Task: estimate the r2SCAN result for YRhZn in Pnma.
Answer: bulk modulus B0 110 GPa

Task: estimate the r2SCAN result for Sc5Mg in Cm.
Answer: bulk modulus B0 53 GPa

Task: estimate the r2SCAN result for Cu4AlS4 in I-42m.
Answer: bulk modulus B0 80 GPa

Task: estimate the r2SCAN result for SrTeO3 in C2.
Answer: bulk modulus B0 37 GPa

Task: estimate the r2SCAN result for Mg6ZrO8 in Fm-3m.
Answer: bulk modulus B0 137 GPa

Q: What does r2SCAN+rVV10 give for AsS2 in P-1?
A: The bulk modulus B0 is 16 GPa.

Q: What does r2SCAN+U give for FeV2(PO4)3 in P-1?
A: The bulk modulus B0 is 146 GPa.

Task: estimate the r2SCAN result for Y2CoIrAl in Imm2.
Answer: bulk modulus B0 107 GPa

Task: estimate the r2SCAN+rVV10 result for Sr2SnGeN in P21/m.
Answer: bulk modulus B0 50 GPa

Q: What does r2SCAN give for Pt6SnSb in P4/mmm?
A: The bulk modulus B0 is 213 GPa.

Q: What does r2SCAN give for Ti5Mo3 in Pmm2?
A: The bulk modulus B0 is 150 GPa.

Task: estimate the r2SCAN result for Y2Pd4GaAl3 in P-4m2.
Answer: bulk modulus B0 116 GPa

Q: What does r2SCAN+rVV10 give for C4H14CdCl2N2O5S in P21?
A: The bulk modulus B0 is 27 GPa.

Q: What does r2SCAN+rVV10 give for Nd2BC in C2/m?
A: The bulk modulus B0 is 52 GPa.

Task: estimate the r2SCAN result for BiFeOTe2 in P1.
Answer: bulk modulus B0 29 GPa

Task: estimate the r2SCAN result for TaRuRhIr in Pmmm.
Answer: bulk modulus B0 313 GPa

Task: estimate the r2SCAN result for FeZn3 in Pm-3m.
Answer: bulk modulus B0 120 GPa

Task: estimate the r2SCAN result for Sr2ZnAl3 in Cm.
Answer: bulk modulus B0 45 GPa

Q: What does r2SCAN give for SrNi4As3 in P4/mmm?
A: The bulk modulus B0 is 94 GPa.

Task: estimate the r2SCAN result for YCo2Ni in R-3m.
Answer: bulk modulus B0 130 GPa

Task: estimate the r2SCAN result for Sc6MnAs2 in P-62m.
Answer: bulk modulus B0 75 GPa

Task: estimate the r2SCAN result for NbPd in P4/mmm.
Answer: bulk modulus B0 205 GPa

Q: What does r2SCAN+U give for ScGeMoO6 in P42nm?
A: The bulk modulus B0 is 233 GPa.

Task: estimate the r2SCAN result for Sm2Te4O11 in C2/c.
Answer: bulk modulus B0 58 GPa